monoclinic K$_3$NpO$_4$(O$_2$) (space group P2$_1$/c, monoclinic), temperature: 300 K
functional: r2SCAN
a-axis phonon thermal conductivity κ$_{ph}$: 1.3 W m⁻¹ K⁻¹
b-axis lattice thermal conductivity: 1.5 W m⁻¹ K⁻¹
lattice thermal conductivity κ$_l$ in the c direction: 1.2 W m⁻¹ K⁻¹

SrBiCuOSe2 (space group P21/m)
functional: r2SCAN
highest polar longitudinal optical phonon frequency: 580 cm-1

LiCeO2 (space group P21/c)
functional: r2SCAN+U
average volume per atom: 12.7 Å³ per atom

Sr2TaO3N (space group Cmcm)
functional: r2SCAN
computed minimum direct band gap with spin-orbit coupling: 1.38 eV

KH2C10O8S4 (space group P-1)
functional: r2SCAN
average on-site IFC (K): 38 N/m
average on-site IFC (H): 110 N/m
average on-site IFC (C): 699 N/m
average on-site IFC (O): 444 N/m
average on-site IFC (S): 314 N/m

Magnéli phase Ti$_7$O$_{13}$
functional: r2SCAN+U and HSE06
electronic contribution to the dielectric constant: 6.43
ε$_{ionic}$: 35.3
RI: 2.54
birefringence Δn: 0.508
sub-bandgap reflectance: 0.189
electronic polarizability: 32.8 Å³ per formula unit

half-Heusler MgCuSb
functional: r2SCAN
largest phonon frequency in the Brillouin zone: 273 cm-1
arithmetic mean of the phonon frequencies: 159 cm-1
equivalent Debye temperature for the first phonon frequency moment: 304 K
width of the largest phonon bandgap: 44 cm-1
ZPVE: 29.5 meV per atom
specific heat capacity at constant volume c$_V$ (T = 298 K): 0.338 kJ/(kg K)

orthorhombic Sr$_2$CuRhO$_5$ (space group Cmc2$_1$, orthorhombic)
functional: r2SCAN
root mean square displacement (RMSD) of Sr along the crystallographic a axis at 298 K: 0.071 Å
root-mean-square displacement of strontium atoms along b at 298 K: 0.089 Å
rms thermal displacement of Sr atoms parallel to c at 298 K: 0.086 Å
root mean square displacement (RMSD) of Cu along the crystallographic a axis at 298 K: 0.077 Å
root-mean-square displacement of copper atoms along b at 298 K: 0.114 Å
rms thermal displacement of Cu atoms parallel to c at 298 K: 0.125 Å